First-principles data

Crystal & Space group & Case & Functional & Remark & ²⁹Si Fermi contact term [MHz] & Axial component b of the ²⁹Si hyperfine tensor (A∥ = a + 2b) [MHz] \\
\hline
beta-Si3N4 & - & Ti substitutional on Si neighboring Si on the N site, charge 0, spin 1/2, on the N site with 3 Si at a mean 1.73 Å, about Cs symmetry, nucleus: Si with 3 N at 1.73 to 1.82 Å and 1 Ti at 2.32 Å, 2.32 Å from the atom with the most spin & r2SCAN on HSE06 geometries & the isotropic part lacks core polarization & 71.4 & 3.27 \\
diamond cubic Si & Fd-3m & Bi on Si's site next to Se on Si's site, charge 0, spin 1/2, about C3v symmetry, nucleus: Si with 3 Si at 2.33 to 2.34 Å and 1 Se at 2.44 Å, with the most spin, mean of 3 alike & DD-PBE0 on HSE06 geometries & probably depends on the cell's size; the isotropic part lacks core polarization & -16.0 & -10.9 \\
HfSiO4 & I4_1/amd & interstitial H atom neighboring a B substitutional on Si, charge +1, spin 1/2, about C1 symmetry, nucleus: Si with 4 O at 1.62 to 1.63 Å, 3.2 Å from the atom with the most spin & r2SCAN on HSE06 geometries & the isotropic part lacks core polarization & 1.84 & -0.32 \\
4H-SiC & - & vacant Si site neighboring a vanadium substitutional on Si, 4H polytype, charge -2, spin 1/2, on the hexagonal site of Si and the quasi-cubic site of Si, about C1 symmetry, nucleus: Si with 4 C at 1.82 to 1.91 Å, 1.82 Å from the atom with the most spin & r2SCAN on HSE06 geometries & the ground state is unsure; the isotropic part lacks core polarization & 27.0 & 0.69 \\